Computed values

At the optB88-vdW//r2SCAN+rVV10 level, the reaction O-[C6H15Si]* + HfCl4 → O-HfCl3* + [C6H15Si]Cl at a full inhibitor layer of butyl(dimethylamino)dimethylsilane (bound by SiMe2(nBu)(NMe2) + H* → SiC6H15* + C2H7N; 2.1 per nm²), less one molecule per cell, on a-SiO$_{2}$ with an OH site density of 4.1 sites/nm² (simulation cell cross-section 1.45 nm²) (remark: not checked against measurements; one patch of a glass that a learned potential made; the slab has a lower form) shows a ΔE$_{TS}$ (vs. separated reactants) of 0.50 eV, a surface reaction barrier starting from the adsorbed state of 1.53 eV, a final-state energy with products adsorbed, relative to reactants at infinite separation of -0.57 eV and an energy of the separated products relative to the separated reactants of 0.07 eV.

At the optB88-vdW//r2SCAN+rVV10 level, the reaction O-[C5H13O2Si]* + Hf(NMe2)4 → O-Hf(NMe2)3* + [C5H13O2Si]NMe2* (Hf(NMe2)4 = tetrakis(dimethylamido)hafnium) at a full inhibitor layer of trimethoxy(propyl)silane (bound by Si(nPr)(OMe)3 + H* → SiC5H13O2* + CH4O; 2.0 per nm²), less one molecule per cell, on a-TiO$_{2}$ with an OH site density of 4.1 sites/nm² (simulation cell cross-section 1.46 nm²) (remark: not checked against measurements; an unconfirmed saddle; one patch of a glass that a learned potential made) shows a ΔE$_{TS}$ (vs. separated reactants) of 0.18 eV and a surface reaction barrier starting from the adsorbed state of 1.45 eV.

According to rev-vdW-DF2 on r2SCAN+rVV10 geometries, the reaction Al-O + NH3 → Al-NH2 + H-O of one molecule with one Al-O bond in amorphous Al2O3 (at one 1.82 Å bond picked as typical, with the attacked Al bonded to 5 O, and the leaving O to 3 Al at angles of 118° and 132° to the bond) (remark: barely checked against measurements; a learned potential made the glass; other bonds change too; probably about 0.2 eV too low, to judge by coupled cluster on molecules; the search is unsure in glasses with a metal; the attacked bond doesn't fully break) has a transition-state energy relative to the gas-phase molecule and pristine glass of 2.81 eV.

According to r2SCAN+rVV10, the reaction [C2H5O]* + HfCp(NMe2)3 → NMe2* + [C2H5O]Hf(C5H5)(NMe2)2 (HfCp(NMe2)3 = (cyclopentadienyl)tris(dimethylamido)hafnium) at a full inhibitor layer of ethanol (bound by EtOH → C2H5O* + ½ H2; 4.7 per nm²) on bare Cu(111) slab (simulation cell cross-section 1.48 nm²) (remark: not checked against measurements; an unconfirmed saddle) has a ΔE$_{TS}$ (vs. separated reactants) of 0.75 eV and a surface reaction barrier starting from the adsorbed state of 1.32 eV.

According to HSE06-D3(BJ)//r2SCAN+rVV10, the reaction C4H10O3P* + H2O → BuPO3H2 + OH* at a full inhibitor layer of butylphosphonic acid (bound by BuPO3H2 + OH* → PC4H10O3* + H2O; 3.3 per nm²) on amorphous HfO2 with 6.7 OH per nm² (1.19 nm² cell) (remark: r2SCAN+rVV10 missed its lab check on layers' densities and losses; one patch of a glass that a learned potential made; the saddle may be that of another motion) has a ΔE$_{TS}$ (vs. separated reactants) of 0.20 eV.

According to r2SCAN+rVV10, the reaction TaCl5 → TaCl4* + Cl* at a full inhibitor layer of butanethiol (bound by BuSH → C4H9* + S* + ½ H2; 2.7 per nm²), less one molecule per cell, on bare W(110) slab (simulation cell cross-section 1.48 nm²) (remark: not checked against measurements; an unconfirmed saddle; the inhibitors move aside, over an unknown barrier) has a ΔE$_{TS}$ (vs. separated reactants) of -3.09 eV and a surface reaction barrier starting from the adsorbed state of 0.32 eV.

According to optB88-vdW//r2SCAN+rVV10, the reaction [C5H7O2]* + HfCp(NMe2)3 → NMe2* + [C5H7O2]Hf(C5H5)(NMe2)2 (HfCp(NMe2)3 = (cyclopentadienyl)tris(dimethylamido)hafnium) at a full inhibitor layer of acetylacetone (enol) (bound by Hacac + NH2* → C5H7O2* + NH3; 3.4 per nm²) on NH$_{2}$/NH-terminated amorphous Si$_{3}$N$_{4}$ (4.3 NH$_{2}$/nm², 4.3 NH/nm²) (simulation cell cross-section 1.16 nm²) (remark: not checked against measurements; a structure isn't fully relaxed; from a constrained structure, not a true saddle; its edge-sharing tetrahedra may be unusually reactive; one patch of a glass that a learned potential made; other bonds change too; the slab has a lower form) has a ΔE$_{TS}$ (vs. separated reactants) of 4.43 eV and a surface reaction barrier starting from the adsorbed state of 5.30 eV.

According to PBE0-D3(BJ) on r2SCAN+rVV10 geometries, the reaction Si-H + NH3 → Si-NH2 + H2 of one molecule with one Si-H bond in amorphous hydrogenated silicon carbide (a-SiC:H) containing 42 at.% hydrogen (Si$_{40}$C$_{44}$H$_{60}$ model) (at one 1.49 Å bond picked as typical, with the attacked Si bonded to 1 H, 2 C and 1 Si, and the leaving H to 1 Si) (remark: barely checked against measurements; the glass is a bond-switching model; probably about 0.2 eV too low, to judge by coupled cluster on molecules) has a transition-state energy relative to the gas-phase molecule and pristine glass of 1.84 eV and an E$_{a}$ (from the molecule's lowest state next to the bond) of 1.98 eV.

According to rev-vdW-DF2//r2SCAN+rVV10, the reaction Ru(tmm)(CO)3 → Ru(tmm)(CO)2* + CO (Ru(tmm)(CO)3 = tricarbonyl(trimethylenemethane)ruthenium) at a full inhibitor layer of aniline (bound by aniline + OH* → C6H6N* + H2O; 2.3 per nm²), less one molecule per cell, on hydroxylated monoclinic ZrO2(-111), with 4.5 bridging OH per nm² (1.33 nm² cell) (remark: not checked against measurements; an unconfirmed saddle) has a ΔE$_{TS}$ (vs. separated reactants) of 1.06 eV, a surface reaction barrier starting from the adsorbed state of 1.86 eV and an inhibitor-induced shift in transition-state energy (inhibited minus uninhibited surface, each at its best site) of 0.14 eV.

According to optB88-vdW//r2SCAN+rVV10, the reaction [C2H6N]* + Ru(dmbd)(CO)3 → [C2H6N]Ru(dmbd)(CO)2* + CO (Ru(dmbd)(CO)3 = tricarbonyl(2,3-dimethylbutadiene)ruthenium) at a full inhibitor layer of bis(dimethylamino)dimethylsilane (bound by SiMe2(NMe2)2 → SiC4H12N* + C2H6N*; 1.1 per nm²) on bare TiN(100) (1.78 nm² cell) (remark: not checked against measurements; from a constrained structure, not a true saddle; its electronic state is in doubt) has a ΔE$_{TS}$ (vs. separated reactants) of 1.00 eV and a surface reaction barrier starting from the adsorbed state of 1.92 eV.

At the r2SCAN+rVV10 level, the reaction Ru(EtCp)2 → Ru(EtCp)* + EtCp* (Ru(EtCp)2 = bis(ethylcyclopentadienyl)ruthenium) at a full inhibitor layer of 3-hexyne (bound by hexyne → C6H9* + ½ H2; 3.3 per nm²), less one molecule per cell, on bare Mo(110) slab (simulation cell cross-section 1.54 nm²) (remark: not checked against measurements; from a constrained structure, not a true saddle; the inhibitors move aside, over an unknown barrier) shows a ΔE$_{TS}$ (vs. separated reactants) of 0.95 eV, a surface reaction barrier starting from the adsorbed state of 1.67 eV and an inhibitor-induced shift in transition-state energy (inhibited minus uninhibited surface, each at its best site) of 3.43 eV.

According to PBE0-D3(BJ) on r2SCAN+rVV10 geometries, the reaction Si-O + H2O → Si-OH + H-O of one molecule with one Si-O bond in porous OSG (SiCOH) with CH3/Si = 2/3 (Si$_{27}$C$_{18}$O$_{45}$H$_{54}$ cell) (for one representative 1.62 Å Si–O bond, attacked Si coordinated by 3 O and 1 C, leaving O by 2 Si, Si–O–Si angle 141°) (remark: barely checked against measurements; the glass is a bond-switching model; probably about 0.2 eV too low, to judge by coupled cluster on molecules) has a transition-state energy relative to the gas-phase molecule and pristine glass of 1.45 eV and an E$_{a}$ (from the molecule's lowest state next to the bond) of 1.79 eV.

At the rev-vdW-DF2//r2SCAN+rVV10 level, the etch step (*Ge)(*Si)SiCl2 + Cl(g) → (*Si)SiCl3 + *Ge• (Cl• breaking the Si-Ge back bond, from the Si side; once the site has reacted with 1 Cl2) on Si$_{0.5}$Ge$_{0.5}$(100)(2×1) with one Cl per dimer atom (1.22 nm^2 surface supercell) (remark: r2SCAN+rVV10 missed its lab check on barriers; includes the strain of a crowded layer; its electronic state is in doubt; one random arrangement of the alloy; semilocal DFT tends to lower or remove radicals' barriers; the saddle covers only a later part of the step; without the halogen atom's spin-orbit coupling) shows an apparent activation barrier relative to the separated reactants of -1.73 eV.

At the r2SCAN+rVV10 level, the reaction Ru(EtCp)2 → C14H17Ru* + H* (by C-H scission; Ru(EtCp)2 = bis(ethylcyclopentadienyl)ruthenium) at a full inhibitor layer of hexafluoroacetylacetone (enol) (bound by Hhfac → C5HO2F6* + ½ H2; 2.5 per nm²), less one molecule per cell, on bare Ru(0001) slab (simulation cell cross-section 1.57 nm²) (remark: not checked against measurements) shows a ΔE$_{TS}$ (vs. separated reactants) of -1.36 eV, a surface reaction barrier starting from the adsorbed state of 0.01 eV, an inhibitor-induced shift in transition-state energy (inhibited minus uninhibited surface, each at its best site) of 0.93 eV and a final-state energy with products adsorbed, relative to reactants at infinite separation of -1.81 eV.

According to rev-vdW-DF2//r2SCAN+rVV10, the reaction HfCl4 → HfCl3* + Cl* at a full inhibitor layer of acetylacetone (enol) (bound by Hacac + OH* → C5H7O2* + H2O; 2.5 per nm²) on disordered RuO$_{2}$ layer on Ru(0001), with 3.8 OH per nm² (a model of ruthenium's native oxide) (simulation cell cross-section 1.57 nm²) (remark: not checked against measurements; its electronic state is in doubt; one patch of a glass that a learned potential made) has a ΔE$_{TS}$ (vs. separated reactants) of -0.44 eV, a surface reaction barrier starting from the adsorbed state of 1.00 eV, an inhibitor-induced shift in transition-state energy (inhibited minus uninhibited surface, each at its best site) of 1.21 eV and a final-state energy with products adsorbed, relative to reactants at infinite separation of -1.25 eV.

At the rev-vdW-DF2 on r2SCAN+rVV10 geometries level, the reaction Si-Si + H2 → Si-H + H-Si of one molecule with one Si-Si bond in a-Si:H with 10 at.% H (H$_{12}$Si$_{108}$ model) (reaction at one typical bond 2.36 Å long, with 4 Si around the attacked silicon and 4 Si around the outgoing one, whose remaining bonds lie 88°, 102° and 111° from the reacting bond) (remark: barely checked against measurements; a learned potential made the glass; other bonds change too; some cells of the glass have a lower form; probably about 0.2 eV too low, to judge by coupled cluster on molecules) shows a transition-state energy relative to the gas-phase molecule and pristine glass of 1.90 eV.